compound	symmetry	case	method	remark	result
Zn2MoO4	C2/c, No. 15	ε_[010] = -1.2%, uniaxial	WC	-	direction-averaged hole mass mh (harmonic mean) 0.314 mₑ
Al3PAs2	I-4m2, No. 119	-	DFT-PBEsol	-	direction-averaged hole mass mh (harmonic mean) 0.268 mₑ; GH 41.46 GPa; Hill-averaged Young's modulus 105.4 GPa; C11 140.9 GPa; C12 32.33 GPa
alpha-AlF3	R-3c	-	DFT-PBEsol	doubtful	direction-averaged hole mass mh (harmonic mean) 3.566 mₑ
In3Ga2P4As	I-4m2, No. 119	-	MVS	-	direction-averaged hole mass mh (harmonic mean) 0.254 mₑ
ZrSnPtS6	P3m1, No. 156	(0001) in-plane biaxial strain of -0.5%	r2SCAN+D3(BJ)	-	direction-averaged hole mass mh (harmonic mean) 1.324 mₑ; strain energy 0.676 meV per atom; average in-plane normal stress (+ tensile, − compressive) -0.957 GPa
BaLaAlO4	I4mm, No. 107	-	DFT (r2SCAN)	doubtful	direction-averaged hole mass mh (harmonic mean) 1.271 mₑ
C4H9NO4Se	Pc, No. 7	at p = 3 GPa	DFT (r2SCAN)	-	direction-averaged hole mass mh (harmonic mean) 1.593 mₑ
C28H12F4N4O2S2	P-1, No. 2	at p = 3 GPa	HSEsol	doubtful	direction-averaged hole mass mh (harmonic mean) 1.183 mₑ
ordered ZnS0.25Te0.75	P3m1, No. 156	-	vdW-DF-cx	-	direction-averaged hole mass mh (harmonic mean) 0.253 mₑ
Li3WO3H3	R3	-	vdW-DF	doubtful	direction-averaged hole mass mh (harmonic mean) 4.499 mₑ
SrAg2Te2	P-3m1	-	DFT (r2SCAN)	-	direction-averaged hole mass mh (harmonic mean) 0.266 mₑ
SiGeO4	I-4	+5.4% shear strain between [100] and [001]	DFT (r2SCAN)	doubtful: two programs disagree under PBEsol	direction-averaged hole mass mh (harmonic mean) 4.152 mₑ
HgZn6Se7	R3m, No. 160	-	DFT-PBEsol	-	direction-averaged hole mass mh (harmonic mean) 0.206 mₑ; GH 25.66 GPa; Hill-averaged Young's modulus 67.68 GPa; C11 100.9 GPa; C12 43.42 GPa
MgNb2S4	Pnnm, No. 58	-	DFT (r2SCAN)	-	direction-averaged hole mass mh (harmonic mean) 0.526 mₑ
La3Au3Bi2AsH3	R3, No. 146	-	DFT (r2SCAN)	-	direction-averaged hole mass mh (harmonic mean) 0.215 mₑ; GH 36.01 GPa; Hill-averaged Young's modulus 92.37 GPa; C11 138.2 GPa; C12 53.12 GPa
NaLa2TlS4	P2/m	-	vdW-DF-cx	-	direction-averaged hole mass mh (harmonic mean) 0.406 mₑ